am-InGaZnO4, In atom (neighbours O at 2.08, 2.12, 2.23, 2.33 and 2.35 Å; nearest metal Ga at 2.83 Å; 3.31 Å from the defect) with the most spin in its sphere at an O vacancy holding one H (charge 0; as H on metal; the missing O was bonded to 1 In, 2 Ga and 1 Zn; nearest metals Ga at 1.8 Å, Zn at 2.1 Å, In at 2.3 Å, Ga at 2.4 Å and In at 3.3 Å) / LAK on r2SCAN geometries (remark: a learned potential made the glass; it may ionize in a larger cell; this form is never the stable one in HSE06) / s-like net spin within the atom's PAW radius 0.111 electrons / p-electron spin moment of the atom within its PAW sphere 0.059 electrons / l = 2 spin population in the atom's PAW augmentation sphere 0.005 electrons